Computed values

compound; space group; system; method; result
VInO4; #63; (011) slab; r2SCAN+rVV10; "semilocal ionisation energy 8.38 eV; semilocal electron affinity 4.80 eV"
NiMg2Nd; #63; -; r2SCAN meta-GGA; volume 22 Å³ per atom